First-principles data

formula  symmetry  method  spectral extent of optical hyperbolicity [eV]  mean interband ε″ (800–2500 nm)
AuRuY2  P4/mmm  r²SCAN  0.00  24
AlHf12In3  P4/mmm  r²SCAN  0.00  49
GeIr2Li6  R-3m  r²SCAN  0.48  13
Al2Cu4Y3  C2/m  r²SCAN  0.00  43
Ge4La2Pt3Ti  P-4m2  r²SCAN  0.00  27
Hf2MoNi  P4/mmm  r²SCAN  0.00  42
NbP2Ti2  P4/mbm  r²SCAN  0.00  44
AgAl  P4/nmm  r²SCAN  0.00  41
Au4Ca3Ga2In2  P-3m1  r²SCAN  0.00  27
Ga4Pt3TiY2  P-4m2  r²SCAN  0.00  36
Ag5Al2Sr  Immm  r²SCAN  0.00  38
Cu2Mg5Y  Immm  r²SCAN  0.00  34